DFT results

crystal, case, method, remark, dissociation energy at 0 K [eV]
gas-phase dissociation Sc(OEt)3⁻ → Sc(OEt)2 + OEt⁻, -, ωB97M-V//ωB97X-D3(BJ), not checked against measurements, 3.45
the gas-phase dissociation Ti(NMe2)3(O2CH)⁺ → Ti(NMe2)3⁺ + O2CH, -, ωB97M-V//ωB97X-D3(BJ), not checked against measurements, 3.78
gas-phase dissociation Y(NEtMe)2(OH)⁺ (rearranged) → Y(NEtMe)2 + OH⁺, -, ωB97M-V//ωB97X-D3(BJ), not checked against measurements, 11.79
gas-phase dissociation W(CO)4(py)⁺ → W(CO)4 + pyridine⁺, py: pyridine, ωB97M-V//ωB97X-D3(BJ), not checked against measurements; far from the other functionals, 4.10
the gas-phase dissociation P(NH2)(NHtBu)2⁺ → P(NHtBu)2 + NH2⁺, -, ωB97M-V//ωB97X-D3(BJ), not checked against measurements, 7.73
gas-phase dissociation TaCl4(hfac)⁺ → TaCl4 + hfac⁺ (rearranged), hfac: hexafluoroacetylacetonato, ωB97M-V//ωB97X-D3(BJ), not checked against measurements, 4.27
gas-phase dissociation Nb(SiMe3)Cl4⁺ (rearranged) → NbCl4⁺ + SiMe3, -, ωB97M-V//ωB97X-D3(BJ), not checked against measurements, 2.94
gas-phase dissociation Co(CO)2(NO)(py)⁺ → Co(CO)(NO)(py) + CO⁺, py: pyridine, ωB97M-V//ωB97X-D3(BJ), not checked against measurements; spin-contaminated, 8.85
gas-phase dissociation ScH(iPr)2⁻ (rearranged) → Sc(iPr)2 + H⁻, -, ωB97M-V//ωB97X-D3(BJ), not checked against measurements, 2.94
gas-phase dissociation SeCl(NMe2)⁺ → SeCl + NMe2⁺ (rearranged), -, ωB97M-V//ωB97X-D3(BJ), not checked against measurements; the ion is at best metastable, -0.11
the gas-phase dissociation TePh2⁻ → TePh⁻ + Ph, -, ωB97M-V//ωB97X-D3(BJ), not checked against measurements; the ion is at best metastable, 0.57
gas-phase dissociation FeCpMe(CO)2⁻ → FeCp(CO)2⁻ + CH3, -, ωB97M-V//ωB97X-D3(BJ), not checked against measurements; the double hybrid and the other functionals disagree, 1.02
gas-phase dissociation TiEt4⁻ → TiEt3 + C2H5⁻, -, ωB97M-V//ωB97X-D3(BJ), not checked against measurements, 3.52
gas-phase dissociation W(CO)5(CNMe)⁻ (in loosely held pieces) → W(CO)4(CNMe)⁻ + CO, CNMe: methyl isocyanide, ωB97M-V//ωB97X-D3(BJ), not checked against measurements, 0.59
gas-phase dissociation MgCl(SMe)⁺ → MgCl + SMe⁺ (rearranged), -, ωB97M-V//ωB97X-D3(BJ), not checked against measurements, 2.28